Q: What does DFT (PBEsol) give for Ru6Ir (R-3m, no. 166)?
A: The DOS near EF (about ±0.2 eV) is 1.013 states/eV per atom.

Task: estimate the r2SCAN meta-GGA result for InGa2Se4 (P-42m) (+1.2% biaxial strain in the (100) plane).
Answer: DOS near EF (about ±0.2 eV) 0.321 states/eV per atom

Q: What does GFN1-xTB (tight binding) give for SbB4P5 (R3m, no. 160)?
A: The DOS near EF (about ±0.2 eV) is 0.155 states/eV per atom.

Task: estimate the rev-vdW-DF2 result for PtB (R-3m, no. 166).
Answer: DOS near EF (about ±0.2 eV) 0.183 states/eV per atom and avg. Fermi velocity vF 3.934 10⁵ m/s

Task: estimate the r2SCAN meta-GGA result for Ag5Zn3La2 (C2, no. 5).
Answer: DOS near EF (about ±0.2 eV) 0.598 states/eV per atom

Q: What does TASK give for Co7Cr (P4/mmm, no. 123) (+3% biaxial (001) strain at constant perpendicular cell length)?
A: The DOS near EF (about ±0.2 eV) is 0.981 states/eV per atom, the near-EF spin polarization is -40.61 % and the maximum local spin moment is 2.987 Bohr magnetons.

Q: What does MS-B86bl give for Mo2WGe2Si4 (C2/m, no. 12)?
A: The DOS near EF (about ±0.2 eV) is 0.090 states/eV per atom.

Q: What does mBEEF give for Ni3Cu3Mo2 (P-6m2, no. 187)?
A: The DOS near EF (about ±0.2 eV) is 1.234 states/eV per atom.